DFT results

At the LAK on r2SCAN geometries level, bulk ZnTe (F-43m) in which N substitutes for 6.25% of the Te (N_N = 1.1×10²¹ cm⁻³) (periodically arranged neutral impurities, cell dimensions from r2SCAN+rVV10 for the undoped crystal, no spin-orbit interaction) (remark: not checked against measurements) shows a shift of the valence band maximum on doping, referenced to the host atomic cores of -0.021 eV, a remaining spectral weight at the top of the valence band of 89 %, a proportion of the VBM wavefunction residing on N of 2.8 %, a CBM shift upon doping, with host-core alignment of -0.636 eV, an unfolded spectral weight of the conduction band minimum of 71 % and a CBM weight on N of 6.2 %.
According to LAK on r2SCAN geometries, germanium-doped BP (F-43m) with a dopant concentration of 6.7×10²⁰ atoms/cm³ (1.56% of the boron replaced) (periodic charge-neutral doping, pristine r2SCAN lattice constants, SOC not included) (remark: not checked against measurements) has a shift of the valence band maximum on doping, referenced to the host atomic cores of -0.016 eV, a remaining spectral weight at the top of the valence band of 99 %, a proportion of the VBM wavefunction residing on Ge of 0.9 %, a CBM shift upon doping, with host-core alignment of -0.074 eV, an unfolded spectral weight of the conduction band minimum of 97 % and a CBM weight on Ge of 2.8 %.
At the LAK on r2SCAN geometries level, Nb-doped cubic SrTiO3 (Pm-3m) with 6.25% of the Ti sites substituted (1.0×10²¹ cm⁻³) (periodic charge-neutral doping, pristine r2SCAN lattice constants, SOC not included) (remark: not checked against measurements; forms that distort the whole host were lower) shows a shift of the valence band maximum on doping, referenced to the host atomic cores of -0.071 eV, a remaining spectral weight at the top of the valence band of 99 %, a proportion of the VBM wavefunction residing on Nb of 0.0 %, a CBM shift upon doping, with host-core alignment of 0.020 eV, an unfolded spectral weight of the conduction band minimum of 98 % and a CBM weight on Nb of 6.6 %.
At the DFT (r2SCAN) level, Zn2SnO4 (P4122) with substitutional Ga_Zn on 3.12% of Zn sites, 7.7×10²⁰ /cm³ (periodically repeated neutral dopants, site with 6 O neighbors and point symmetry 2, r2SCAN lattice constants of the pristine host, no SOC) (remark: not checked against measurements; another form is close in energy, and other methods may prefer it) shows a shift of the valence band maximum on doping, referenced to the host atomic cores of -0.022 eV, a remaining spectral weight at the top of the valence band of 92 %, a proportion of the VBM wavefunction residing on Ga of 0.0 %, a CBM shift upon doping, with host-core alignment of -0.071 eV, an unfolded spectral weight of the conduction band minimum of 99 % and a CBM weight on Ga of 1.4 %.
According to DFT (r2SCAN), boron-doped GaSb (F-43m) with a dopant concentration of 5.5×10²⁰ atoms/cm³ (3.12% of the gallium replaced) (periodically arranged neutral impurities, cell dimensions from r2SCAN+rVV10 for the undoped crystal, no spin-orbit interaction) (remark: not checked against measurements) has a shift of the valence band maximum on doping, referenced to the host atomic cores of -0.007 eV, a remaining spectral weight at the top of the valence band of 98 %, a proportion of the VBM wavefunction residing on B of 0.5 %, a CBM shift upon doping, with host-core alignment of -0.080 eV, an unfolded spectral weight of the conduction band minimum of 98 % and a CBM weight on B of 3.9 %.
At the TASK on r2SCAN geometries level, SrTiO3 in the cubic Pm-3m structure with 1.23% of the O atoms replaced by Cl (6.2×10²⁰ cm⁻³) (periodic charge-neutral doping, pristine r2SCAN lattice constants, SOC not included) (remark: not checked against measurements; forms that distort the whole host were lower) shows a shift of the valence band maximum on doping, referenced to the host atomic cores of -0.034 eV, a remaining spectral weight at the top of the valence band of 97 %, a proportion of the VBM wavefunction residing on Cl of 0.4 %, a CBM shift upon doping, with host-core alignment of 0.032 eV, an unfolded spectral weight of the conduction band minimum of 96 % and a CBM weight on Cl of 0.2 %.
At the LAK on r2SCAN geometries level, beryllium-doped AlSb (F-43m) with a dopant concentration of 2.7×10²⁰ atoms/cm³ (1.56% of the aluminum replaced) (periodically arranged neutral impurities, cell dimensions from r2SCAN+rVV10 for the undoped crystal, no spin-orbit interaction) (remark: not checked against measurements) shows a shift of the valence band maximum on doping, referenced to the host atomic cores of 0.045 eV, a remaining spectral weight at the top of the valence band of 98 %, a proportion of the VBM wavefunction residing on Be of 0.5 %, a CBM shift upon doping, with host-core alignment of 0.027 eV, an unfolded spectral weight of the conduction band minimum of 100 % and a CBM weight on Be of 0.2 %.
According to LAK on r2SCAN geometries, bulk BAs (F-43m) in which Mg substitutes for 3.12% of the B (N_Mg = 1.1×10²¹ cm⁻³) (periodic charge-neutral doping, pristine r2SCAN lattice constants, SOC not included) (remark: not checked against measurements) has a shift of the valence band maximum on doping, referenced to the host atomic cores of 0.271 eV, a remaining spectral weight at the top of the valence band of 79 %, a proportion of the VBM wavefunction residing on Mg of 2.0 %, a CBM shift upon doping, with host-core alignment of 0.069 eV, an unfolded spectral weight of the conduction band minimum of 95 % and a CBM weight on Mg of 0.6 %.
According to LAK on r2SCAN+rVV10 geometries, γ-InSe (R3m) with Cd on 3.12% of the In sites (5.3×10²⁰ cm⁻³) (bulk layered crystal, periodic array of neutral dopants, site beside 3 Se and 1 In (in its layer's lower half, along z), at the undoped r2SCAN+rVV10 lattice, site symmetry 3m, no spin-orbit coupling) (remark: not checked against measurements; another form is close in energy, and other methods may prefer it) has a shift of the valence band maximum on doping, referenced to the host atomic cores of 0.079 eV, a remaining spectral weight at the top of the valence band of 95 %, a proportion of the VBM wavefunction residing on Cd of 2.1 %, a CBM shift upon doping, with host-core alignment of 0.055 eV, an unfolded spectral weight of the conduction band minimum of 98 % and a CBM weight on Cd of 0.7 %.
According to LAK on r2SCAN geometries, tin-doped GaSb (F-43m) with a dopant concentration of 5.5×10²⁰ atoms/cm³ (3.12% of the gallium replaced) (periodically arranged neutral impurities, cell dimensions from r2SCAN+rVV10 for the undoped crystal, no spin-orbit interaction) (remark: not checked against measurements) has a shift of the valence band maximum on doping, referenced to the host atomic cores of -0.038 eV, a remaining spectral weight at the top of the valence band of 100 %, a proportion of the VBM wavefunction residing on Sn of 0.8 %, a CBM shift upon doping, with host-core alignment of -0.052 eV, an unfolded spectral weight of the conduction band minimum of 99 % and a CBM weight on Sn of 5.4 %.
At the LAK on r2SCAN geometries level, bulk BAs (F-43m) in which Te substitutes for 3.12% of the As (N_Te = 1.1×10²¹ cm⁻³) (periodic charge-neutral doping, pristine r2SCAN lattice constants, SOC not included) (remark: not checked against measurements) shows a shift of the valence band maximum on doping, referenced to the host atomic cores of -0.054 eV, a remaining spectral weight at the top of the valence band of 100 %, a proportion of the VBM wavefunction residing on Te of 2.0 %, a CBM shift upon doping, with host-core alignment of -0.102 eV, an unfolded spectral weight of the conduction band minimum of 99 % and a CBM weight on Te of 7.3 %.
According to TASK on r2SCAN geometries, hexagonal ZnO (P63mc) with Tl substituting for 2.78% of the Zn atoms (1.2×10²¹ cm⁻³) (non-SOC calculation, ordered array of neutral impurities, host at its undoped r2SCAN lattice constants) (remark: not checked against measurements; its carriers are neither clearly free nor bound) has a shift of the valence band maximum on doping, referenced to the host atomic cores of 0.011 eV, a remaining spectral weight at the top of the valence band of 96 %, a proportion of the VBM wavefunction residing on Tl of 0.2 % and a spin splitting at the top of the valence band (E_minority − E_majority) of 0.024 eV.
According to DFT (r2SCAN), R3m InGaZnO4 with Ta substituted for 6.25% of the Zn atoms (7.7×10²⁰ cm⁻³) (layered Ga/Zn ordering, periodically repeated neutral impurities of Cs symmetry, r2SCAN lattice of the pure host crystal, spin-orbit coupling not included) (remark: not checked against measurements) has a shift of the valence band maximum on doping, referenced to the host atomic cores of -0.071 eV, a remaining spectral weight at the top of the valence band of 75 %, a proportion of the VBM wavefunction residing on Ta of 0.1 %, a CBM shift upon doping, with host-core alignment of -0.078 eV, an unfolded spectral weight of the conduction band minimum of 99 % and a CBM weight on Ta of 0.4 %.